Calculated properties

Calculations on Al1 Ru2 Sn1 (P4/mmm, No. 123) with DFT-r2SCAN yield a plasma frequency of 5.96 eV, a √⟨v_F²⟩ of 7.98 ×10⁵ m/s, a product of electrical resistivity ρ and carrier mean free path λ of 12.0 ×10⁻¹⁶ Ω m², a minimum plasma energy ħω_p of 5.69 eV, a maximum plasma energy ħω_p of 6.09 eV and a ρ$_{0λ}$ along the best axis of 11.5 ×10⁻¹⁶ Ω m².
Calculations on Al7 Cu5 Np1 (Imm2, No. 44) with DFT-r2SCAN yield a plasma frequency of 3.37 eV, a √⟨v_F²⟩ of 5.13 ×10⁵ m/s, a product of electrical resistivity ρ and carrier mean free path λ of 24.2 ×10⁻¹⁶ Ω m², a minimum plasma energy ħω_p of 3.06 eV, a maximum plasma energy ħω_p of 3.77 eV and a ρ$_{0λ}$ along the best axis of 20.1 ×10⁻¹⁶ Ω m².
Calculations on Ti4AuInN2 (P-6m2) with DFT-r2SCAN yield a plasma frequency of 3.25 eV, a √⟨v_F²⟩ of 3.25 ×10⁵ m/s, a product of electrical resistivity ρ and carrier mean free path λ of 16.6 ×10⁻¹⁶ Ω m², a minimum plasma energy ħω_p of 2.56 eV, a maximum plasma energy ħω_p of 3.55 eV and a ρ$_{0λ}$ along the best axis of 13.4 ×10⁻¹⁶ Ω m².
Calculations on Ag1 Au1 Mg2 (P4/mmm, No. 123) with DFT-r2SCAN yield a plasma frequency of 8.27 eV, a √⟨v_F²⟩ of 13.1 ×10⁵ m/s, a product of electrical resistivity ρ and carrier mean free path λ of 9.68 ×10⁻¹⁶ Ω m², a minimum plasma energy ħω_p of 7.97 eV, a maximum plasma energy ħω_p of 8.41 eV and a ρ$_{0λ}$ along the best axis of 9.39 ×10⁻¹⁶ Ω m².
With DFT-r2SCAN, we obtain for Ni2 Sc1 Zn10 (Cmcm, No. 63) a plasma frequency of 4.09 eV, a √⟨v_F²⟩ of 4.75 ×10⁵ m/s, a product of electrical resistivity ρ and carrier mean free path λ of 15.2 ×10⁻¹⁶ Ω m², a minimum plasma energy ħω_p of 3.76 eV, a maximum plasma energy ħω_p of 4.33 eV and a ρ$_{0λ}$ along the best axis of 14.6 ×10⁻¹⁶ Ω m².
Calculations on Lu5Pt3 (P63/mcm) with DFT-r2SCAN yield a plasma frequency of 2.84 eV, a √⟨v_F²⟩ of 2.91 ×10⁵ m/s, a product of electrical resistivity ρ and carrier mean free path λ of 18.9 ×10⁻¹⁶ Ω m², a minimum plasma energy ħω_p of 2.48 eV, a maximum plasma energy ħω_p of 3.44 eV and a ρ$_{0λ}$ along the best axis of 13.1 ×10⁻¹⁶ Ω m².
With DFT-r2SCAN, we obtain for Sc1 Y2 (Cm, No. 8) a plasma frequency of 2.56 eV, a √⟨v_F²⟩ of 3.01 ×10⁵ m/s, a product of electrical resistivity ρ and carrier mean free path λ of 23.8 ×10⁻¹⁶ Ω m², a minimum plasma energy ħω_p of 2.26 eV, a maximum plasma energy ħω_p of 2.83 eV and a ρ$_{0λ}$ along the best axis of 20.5 ×10⁻¹⁶ Ω m².
With DFT-r2SCAN, we obtain for Cu1 Dy1 Pb1 (P6$_3$/mmc, No. 194) a plasma frequency of 3.09 eV, a √⟨v_F²⟩ of 5.35 ×10⁵ m/s, a product of electrical resistivity ρ and carrier mean free path λ of 29.7 ×10⁻¹⁶ Ω m², a minimum plasma energy ħω_p of 2.22 eV, a maximum plasma energy ħω_p of 3.45 eV and a ρ$_{0λ}$ along the best axis of 25.8 ×10⁻¹⁶ Ω m².
Calculations on Ca1 P2 Pd2 Sr1 (P$\bar{3}$m1, No. 164) with DFT-r2SCAN yield a plasma frequency of 5.04 eV, a √⟨v_F²⟩ of 6.29 ×10⁵ m/s, a product of electrical resistivity ρ and carrier mean free path λ of 15.4 ×10⁻¹⁶ Ω m², a minimum plasma energy ħω_p of 0.97 eV, a maximum plasma energy ħω_p of 6.14 eV and a ρ$_{0λ}$ along the best axis of 10.8 ×10⁻¹⁶ Ω m².
Calculations on Al1 Ge4 Ni2 Sc4 (C2/m, No. 12) with DFT-r2SCAN yield a plasma frequency of 2.21 eV, a √⟨v_F²⟩ of 3.08 ×10⁵ m/s, a product of electrical resistivity ρ and carrier mean free path λ of 33.5 ×10⁻¹⁶ Ω m², a minimum plasma energy ħω_p of 1.53 eV, a maximum plasma energy ħω_p of 2.64 eV and a ρ$_{0λ}$ along the best axis of 23.5 ×10⁻¹⁶ Ω m².
Calculations on pyrite-type NiAs$_2$ (Pa$\bar{3}$, No. 205) with DFT-r2SCAN yield a plasma frequency of 2.39 eV, a √⟨v_F²⟩ of 3.97 ×10⁵ m/s and a product of electrical resistivity ρ and carrier mean free path λ of 35.6 ×10⁻¹⁶ Ω m².
Calculations on GeSbS (C2/m) with r2SCAN+rVV10 yield a plasma frequency of 3.70 eV, a √⟨v_F²⟩ of 8.91 ×10⁵ m/s, a product of electrical resistivity ρ and carrier mean free path λ of 36.1 ×10⁻¹⁶ Ω m², a minimum plasma energy ħω_p of 1.05 eV, a maximum plasma energy ħω_p of 6.02 eV and a ρ$_{0λ}$ along the best axis of 15.4 ×10⁻¹⁶ Ω m².
With DFT-r2SCAN, we obtain for CaPd5Si3 (Pnma) a plasma frequency of 3.39 eV, a √⟨v_F²⟩ of 4.43 ×10⁵ m/s, a product of electrical resistivity ρ and carrier mean free path λ of 20.5 ×10⁻¹⁶ Ω m², a minimum plasma energy ħω_p of 2.43 eV, a maximum plasma energy ħω_p of 3.93 eV and a ρ$_{0λ}$ along the best axis of 15.3 ×10⁻¹⁶ Ω m².
With DFT-r2SCAN, we obtain for Cu1 Ni1 (R$\bar{3}$m, No. 166) a plasma frequency of 5.36 eV, a √⟨v_F²⟩ of 3.30 ×10⁵ m/s, a product of electrical resistivity ρ and carrier mean free path λ of 7.50 ×10⁻¹⁶ Ω m², a minimum plasma energy ħω_p of 4.29 eV, a maximum plasma energy ħω_p of 5.82 eV and a ρ$_{0λ}$ along the best axis of 6.11 ×10⁻¹⁶ Ω m².
Calculations on ZrPt (Cmcm) with DFT-r2SCAN yield a plasma frequency of 3.90 eV, a √⟨v_F²⟩ of 5.39 ×10⁵ m/s, a product of electrical resistivity ρ and carrier mean free path λ of 18.2 ×10⁻¹⁶ Ω m², a minimum plasma energy ħω_p of 3.35 eV, a maximum plasma energy ħω_p of 4.66 eV and a ρ$_{0λ}$ along the best axis of 12.9 ×10⁻¹⁶ Ω m².
With DFT-r2SCAN, we obtain for Cd1 In1 La2 (Fm$\bar{3}$m, No. 225) a plasma frequency of 2.56 eV, a √⟨v_F²⟩ of 3.85 ×10⁵ m/s, a product of electrical resistivity ρ and carrier mean free path λ of 33.0 ×10⁻¹⁶ Ω m² and a transport spin polarization of 21 %.